Al3B2As5 (R3m), +1.2% biaxial strain in the (10-10) plane; PET-OMat-S (machine-learned potential); atomic volume 20.0 Å³/atom